Computed values

Calculations on the (010) face of ZnNa2PH (P21/m) (slab thickness = 9.9 Å) with DFT (PBEsol) yield an electron affinity of 2.33 eV.
With SCAN+rVV10, we obtain for the (100) face of Ag2TeI4 (I4/m) (slab thickness = 12.0 Å) an electron affinity of 5.06 eV.
With SCAN, we obtain for the (100) surface of BeCdSe2 (Pna21) (16.8 Å film) an electron affinity of 3.74 eV.
With hybrid DFT (HSE06), we obtain for the (001) face of NiSeS (P213) (slab thickness = 8.5 Å) (remark: doubtful) an electron affinity of 4.87 eV.